First-principles data

[PBEsol + harmonic transition-state theory on rescaled r2SCAN geometries and vibrations] cubic ScAl (#221), O_{i} diffusion (remark: not checked against measurements): log10 of the diffusivity in m²/s (100 °C) = -35.6, log10 of the diffusivity in m²/s (400 °C) = -22.6, log10 of the diffusivity in m²/s (800 °C) = -16.5, activation energy of diffusion (Arrhenius slope at 400 °C) = 2.17 eV, log10 of the diffusion prefactor D0 in m²/s (400 °C) = -6.3
[r2SCAN + harmonic transition-state theory] cubic Mo (molybdenum) (#229), Cl_{i} diffusion (remark: not checked against measurements; most of the impurity would be trapped at vacancies, so a measured diffusivity would be lower): log10 of the diffusivity in m²/s (100 °C) = -9.0, log10 of the diffusivity in m²/s (400 °C) = -8.2, log10 of the diffusivity in m²/s (800 °C) = -7.8, activation energy of diffusion (Arrhenius slope at 400 °C) = 0.13 eV, log10 of the diffusion prefactor D0 in m²/s (400 °C) = -7.2
[r2SCAN+rVV10 + harmonic transition-state theory on rescaled r2SCAN geometries and vibrations] hexagonal Ti (titanium) (#194), H_{i} diffusion, excluding tunneling effects, slowest principal axis of D, little anisotropy (remark: the same calculation in r2SCAN missed its lab check on activation energies): log10 of the diffusivity in m²/s (100 °C) = -14.2, log10 of the diffusivity in m²/s (400 °C) = -10.6, log10 of the diffusivity in m²/s (800 °C) = -8.9, activation energy of diffusion (Arrhenius slope at 400 °C) = 0.60 eV, log10 of the diffusion prefactor D0 in m²/s (400 °C) = -6.1
[RPBE + harmonic transition-state theory on rescaled r2SCAN geometries and vibrations] orthorhombic TiSi2 (titanium disilicide) (#70), H_{i} diffusion, no tunneling, with a the shortest axis and c the longest, in the fastest direction, along [010] (remark: not checked against measurements): log10 of the diffusivity in m²/s (100 °C) = -11.5, log10 of the diffusivity in m²/s (400 °C) = -9.1, log10 of the diffusivity in m²/s (800 °C) = -8.0, activation energy of diffusion (Arrhenius slope at 400 °C) = 0.42 eV, log10 of the diffusion prefactor D0 in m²/s (400 °C) = -6.0
[r2SCAN + harmonic transition-state theory on rescaled RPBE geometries and vibrations] Ni (Fm-3m), O migration by the interstitial mechanism, ferromagnetic (remark: the same calculation in RPBE missed its lab check on diffusivities; this functional tends to overestimate metals' moments): log10 of the diffusivity in m²/s (100 °C) = -14.0, log10 of the diffusivity in m²/s (400 °C) = -10.6, log10 of the diffusivity in m²/s (800 °C) = -9.0, activation energy of diffusion (Arrhenius slope at 400 °C) = 0.57 eV, log10 of the diffusion prefactor D0 in m²/s (400 °C) = -6.4
[r2SCAN+rVV10 + harmonic transition-state theory on rescaled r2SCAN geometries and vibrations] Pd2Si (P-62m), N migration by the interstitial mechanism, in the slowest direction, within the (001) plane (remark: not checked against measurements; one saddle of the network is mostly a move of host atoms, with an assumed prefactor): log10 of the diffusivity in m²/s (100 °C) = -31.1, log10 of the diffusivity in m²/s (400 °C) = -20.3, log10 of the diffusivity in m²/s (800 °C) = -15.3, activation energy of diffusion (Arrhenius slope at 400 °C) = 1.79 eV, log10 of the diffusion prefactor D0 in m²/s (400 °C) = -6.9
[RPBE + harmonic transition-state theory on rescaled r2SCAN geometries and vibrations] Pd (Fm-3m), O migration by the interstitial mechanism (remark: the same calculation in r2SCAN missed its lab check on diffusivities; run without spin, though r2SCAN would give the crystal moments): log10 of the diffusivity in m²/s (100 °C) = -15.4, log10 of the diffusivity in m²/s (400 °C) = -11.4, log10 of the diffusivity in m²/s (800 °C) = -9.5, activation energy of diffusion (Arrhenius slope at 400 °C) = 0.68 eV, log10 of the diffusion prefactor D0 in m²/s (400 °C) = -6.3
[r2SCAN + harmonic transition-state theory on rescaled RPBE geometries and vibrations] hexagonal Co (cobalt) (#194), N_{i} diffusion, ferromagnetic, in the slowest direction, along [001] (remark: the same calculation in RPBE missed its lab check on diffusivities; this functional tends to overestimate metals' moments): log10 of the diffusivity in m²/s (100 °C) = -27.3, log10 of the diffusivity in m²/s (400 °C) = -18.1, log10 of the diffusivity in m²/s (800 °C) = -13.9, activation energy of diffusion (Arrhenius slope at 400 °C) = 1.53 eV, log10 of the diffusion prefactor D0 in m²/s (400 °C) = -6.7
[r2SCAN+rVV10 + harmonic transition-state theory on rescaled r2SCAN geometries and vibrations] cubic Rh (rhodium) (#225), I_{i} diffusion, path involves Rh kick-out, forming I_Rh (remark: not checked against measurements; the small cell strains the interstitial, raising its energy; the small cell strains the saddle, raising its energy; one saddle of the network is mostly a move of host atoms, with an assumed prefactor; the barrier differs much at the rougher settings that chose the path; most of the impurity would be trapped at vacancies, so a measured diffusivity would be lower): log10 of the diffusivity in m²/s (100 °C) = -17.5, log10 of the diffusivity in m²/s (400 °C) = -12.6, log10 of the diffusivity in m²/s (800 °C) = -10.4, activation energy of diffusion (Arrhenius slope at 400 °C) = 0.81 eV, log10 of the diffusion prefactor D0 in m²/s (400 °C) = -6.5
[PBEsol + harmonic transition-state theory on rescaled r2SCAN geometries and vibrations] trigonal Ni2Al3 (#164), C_{i} diffusion, slowest axis ∥ [001] (remark: not checked against measurements): log10 of the diffusivity in m²/s (100 °C) = -17.1, log10 of the diffusivity in m²/s (400 °C) = -12.2, log10 of the diffusivity in m²/s (800 °C) = -9.9, activation energy of diffusion (Arrhenius slope at 400 °C) = 0.82 eV, log10 of the diffusion prefactor D0 in m²/s (400 °C) = -6.0
[RPBE + harmonic transition-state theory on rescaled r2SCAN geometries and vibrations] hexagonal TaN (tantalum nitride) (#189), O_{i} diffusion, O kicks out N and occupies its site en route, parallel to [001], the direction of fastest transport (remark: not checked against measurements; a lower path may have been missed): log10 of the diffusivity in m²/s (100 °C) = -65.0, log10 of the diffusivity in m²/s (400 °C) = -38.4, log10 of the diffusivity in m²/s (800 °C) = -26.0, activation energy of diffusion (Arrhenius slope at 400 °C) = 4.43 eV, log10 of the diffusion prefactor D0 in m²/s (400 °C) = -5.2
[RPBE + harmonic transition-state theory on rescaled r2SCAN geometries and vibrations] TaC (Fm-3m), N migration by the interstitial mechanism (remark: not checked against measurements; most of the impurity would be trapped at vacancies, so a measured diffusivity would be lower): log10 of the diffusivity in m²/s (100 °C) = -20.4, log10 of the diffusivity in m²/s (400 °C) = -14.3, log10 of the diffusivity in m²/s (800 °C) = -11.4, activation energy of diffusion (Arrhenius slope at 400 °C) = 1.03 eV, log10 of the diffusion prefactor D0 in m²/s (400 °C) = -6.6